Calculated properties

formula	case	method	result
gaseous Hf(NCO)4	name: tetrakis(isocyanato)hafnium	ωB97M-V without VV10//ωB97X-D3(BJ)	dipole moment μ 0.02 D
gaseous Ta(CH3)Br4	-	ωB97X-D3(BJ)	μ 1.23 D
gaseous Ti(SiH2Br)Br3	-	ωB97X-D3(BJ)	μ 1.21 D
gaseous Al(CH3)BrCl	-	PBE0-D3(BJ)	molecular dipole moment 1.98 D; HOMO level -8.52 eV; calculated HOMO-LUMO gap 7.49 eV; zero-point vibration energy 100.8 kJ/mol; standard entropy S° at 298 K 353 J/(mol K)
gaseous CuEt	name: ethylcopper	ωB97M-V without VV10//ωB97X-D3(BJ)	dipole moment μ 1.94 D
isolated neutral Rh–Hf atom pair	lowest electronic state found, positive if the Hf end is positive	scalar-relativistic r2SCAN	dipole moment at a separation of 1.4 Å 0.52 D; dipole moment at a separation of 1.5 Å 0.70 D; dipole moment at a separation of 1.6 Å 1.10 D; dipole moment at a separation of 1.8 Å 1.86 D; dipole moment at a separation of 2 Å 2.31 D
gaseous Hf(cyclo[NSiH2NHSiH2])(CH3O)3	-	ωB97X-D3(BJ)	μ 1.02 D
gaseous CrCp(CO)2(NO)	-	PBE0-D3(BJ)	μ 3.30 D; energy of the highest occupied molecular orbital -6.48 eV; calculated HOMO–LUMO gap 4.97 eV; zero point energy 293.4 kJ/mol; standard entropy S° at 298 K 439 J/(mol K); harmonic vibrational frequency of the most intense IR band 1863 cm⁻¹
gaseous Ru(OSi(OH)3)(dmpd)	dmpd: 2,4-dimethylpentadienyl	ωB97X-D3(BJ)	μ 2.28 D
gaseous W(NHSi(NH2)3)Cl4	-	ωB97X-D3(BJ)	μ 8.13 D
an isolated pair of neutral Mg and Co atoms	lowest electronic state found, positive if the Co end is positive	scalar-relativistic r2SCAN	dipole moment at a separation of 1 Å 3.20 D; dipole moment at a separation of 1.1 Å 2.31 D; dipole moment at a separation of 1.2 Å 0.95 D; dipole moment at a separation of 1.3 Å 0.01 D; dipole moment at a separation of 1.4 Å 0.79 D; dipole moment at a separation of 1.5 Å 0.54 D
gaseous AlMe2(GeH3)	name: (germyl)dimethylaluminium	ωB97M-V without VV10//ωB97X-D3(BJ)	dipole moment μ 1.63 D
an isolated pair of neutral Re and Bi atoms	lowest electronic state found, positive if the Bi end is positive	scalar-relativistic r2SCAN	dipole moment at a separation of 1 Å 1.62 D; dipole moment at a separation of 1.1 Å 0.87 D; dipole moment at a separation of 1.2 Å 0.54 D; dipole moment at a separation of 1.3 Å 0.61 D; dipole moment at a separation of 1.4 Å 0.94 D; dipole moment at a separation of 1.5 Å 0.81 D
gaseous HfCp(NH2)2	name: diamido(cyclopentadienyl)hafnium	ωB97M-V without VV10//ωB97X-D3(BJ)	dipole moment μ 0.28 D
gaseous Ti(C10H18P3)2 (C10H18P3 has SMILES CC(C)(C)c1p[p-]c(C(C)(C)C)p1)	from the crystal with space group C2221, 2 formula units per primitive cell, an ordered model of a disordered crystal	rev-vdW-DF2	μ 2.26 D; mean r(Ti–P) 2.543 angstrom; mean r(Ti–C) 2.407 angstrom
isolated neutral P–Nb atom pair	lowest electronic state found, positive if the Nb end is positive	scalar-relativistic r2SCAN	dipole moment at a separation of 0.5 Å 4.28 D; dipole moment at a separation of 0.6 Å 4.75 D; dipole moment at a separation of 0.7 Å 3.76 D; dipole moment at a separation of 0.8 Å 2.48 D; dipole moment at a separation of 0.9 Å 1.81 D; dipole moment at a separation of 1 Å 1.19 D